r²SCAN+rVV10 gives (001)-oriented polar orthorhombic ZrO2 (space group Pca2_1) between short-circuited titanium-terminated TiB2(0001) electrodes (8 cation planes thick, AlB2-type TiB2 strained to fit the film, abrupt single-domain model, polarization counted from cubic fluorite, at the interface that the polarization points toward) (remark: not checked against measurements; the film became distorted at an interface; the film reconstructed here) a density of atomic contacts across the interface between film-side O and electrode-side Ti of 22.5 per nm², a min. contact length (film O to electrode Ti) of 2.09 angstrom, an average O(film)–Ti(electrode) bond length of 2.19 angstrom, a density of atomic contacts across the interface between film-side Zr and electrode-side Ti of 23.8 per nm², a min. contact length (film Zr to electrode Ti) of 2.86 angstrom and an average Zr(film)–Ti(electrode) bond length of 3.28 angstrom. RPBE//r²SCAN+rVV10 gives the reaction PH2* + H* → PH* + H2(g) (elimination from an adsorbed fragment; the group's H leaves with the other site's H) at neighbouring atoms of two dimers in one row (Ge-PH2 and Ge-H) on otherwise H-covered Ge(001) with a (2×1) reconstruction (2.56 nm² cell) (remark: not checked against measurements; a spin crossing wasn't calculated; its electronic state is in doubt; the path's product lies well above the lowest) an activation energy of the reverse reaction starting from the adsorbed products of 0.12 eV. GGA-PBEsol predicts that the band of the antisymmetric W-F stretch of F bonded to W (mixed with the W-O stretch of OH bonded to Ga and W; the lower in wavenumber of 2 such; one mode per cell) at the reacting site after the step O-WF5* + H2O → O-WF4(OH)* + HF (earlier: WF6 binds at O-H and loses F as HF) on amorphous InGaZnO4 with 6.9 OH/nm² (1.2 nm² cell) (remark: such values missed their lab check in r2SCAN+rVV10; one small patch, and a learned potential made the glass; the product may have lower forms) has a harmonic vibrational frequency of 462 1/cm. RPBE ΔSCF on r²SCAN+rVV10 geometries predicts that a C atom (bonded to 3 H and N; one of 6 alike) of intact adsorbed Al(NMe2)3 on adsorbate-free Mo (110) facet (coverage 0.89 per nm²) (remark: not checked against measurements) has a core-level C 1s binding-energy shift (relative to C bonded to 3 H and N in gaseous Al(NMe2)3, after adding the adsorbate-free surface's work function) of -0.91 eV. rev-vdW-DF2 predicts that HCO adsorbed on the Ir(211) surface precovered with 12.8 × 10^14 F atoms/cm² (1.09 nm² cell) (remark: this method missed its lab check on clean surfaces; the layer rearranges into a higher form than its reference, and a lower one may exist) has an energy of formation from CH4(g), H2O(g) and H2(g) of 1.83 eV and a ΔΔE_ads vs. clean surface (positive = weaker binding) of 1.18 eV. DD-PBE0 on HSE06 geometries predicts that the C-Cl pair (C_{O}–Cl_{O}) in monoclinic ZrO2 [P21/c] (charge 0, spin 1/2, on the O site with 4 Zr at a mean 2.21 Å and the O site with 3 Zr at a mean 2.09 Å, about C1 symmetry, nucleus: Zr with 6 O at 2.09 to 2.23 Å, 1 C at 2.27 Å and 1 Cl at 3.24 Å, 2.27 Å from the atom with the most spin) (remark: this charge is never the stable one; the isotropic part lacks core polarization) has an axial hyperfine parameter b of ⁹¹Zr (defined by A∥ = a + 2b) of -1.28 MHz. PBEsol on HSE06 geometries gives the Hf-vacancy pair (Hf_{Al}–v_{N}) in AlN (charge +1, spin 1/2, about Cs symmetry, nucleus: Al with 4 N at 1.87 to 1.90 Å, 3.28 Å from the atom with the most spin, mean of 2 alike) (remark: the isotropic part lacks core polarization) an isotropic ²⁷Al HFCC of 11.7 MHz and a ²⁷Al dipolar hyperfine coupling b (A∥ = a_iso + 2b) of 0.92 MHz. HSE06 predicts that Lu on Hf's site next to S on O's site in monoclinic HfO2 [P21/c] (in its lowest form at each charge) (remark: not checked against measurements) has a thermodynamic transition level ε(+3/+1) relative to the valence band maximum at a hydrostatic volumetric strain of -1.5% of 1.740 eV, a thermodynamic transition level ε(+3/+1) relative to the valence band maximum at a hydrostatic volumetric strain of +1.5% of 1.688 eV, a (+3/+1) charge transition level above the VBM at -2% biaxial strain in the (001) plane of 1.741 eV, a (+3/+1) charge transition level above the VBM at +2% biaxial strain in the (001) plane of 1.722 eV, a (+3/+1) charge transition level above the VBM at -1% strain under uniaxial stress along [100] of 1.759 eV and a (+3/+1) charge transition level above the VBM at +1% strain under uniaxial stress along [100] of 1.649 eV. rev-vdW-DF2 gives the reaction Rh(EtCp)(CO)2* → Rh(EtCp)(CO)* + CO* on Rh(111) precovered with 1.3 (EtCp) per nm² (1.57 nm² cell) (remark: this method missed its lab check on clean surfaces' barriers; the clean surface's value is doubtful) a transition-state energy relative to that on the clean surface, both referenced to the gas phase of -0.04 eV. ωB97X-D3(BJ) gives the transition state of the gas-phase protolysis Hf(N(CH3)2)3Cp + N2H4 → Hf(N(CH3)2)2(NH2NH)Cp + HN(CH3)2 (singlet path) a magnitude of ν_imag of 951 1/cm and a Hirshfeld fragment charge (first reactant) of -0.16 e. r²SCAN+rVV10 predicts that substitutional Cl on the Te site (Cl_{Te}) in ordered Mg0.75Cd0.25Te [P-43m] (an ordered alloy) (remark: this charge state isn't settled) has a QTAIM charge of the Cl atom with the defect in the +1 charge state of -0.94 e and a QTAIM charge of the Cl atom with the defect in the -1 charge state of -0.97 e. ωB97M-V//ωB97X-D3(BJ) gives the gas-phase dissociative ionization e⁻ + Y(OH)(OEt)2 → Y(OEt)2 + OH⁺ + 2 e⁻ (remark: not checked against measurements) a thermochemical reaction threshold ΔE(0 K) of 18.29 eV.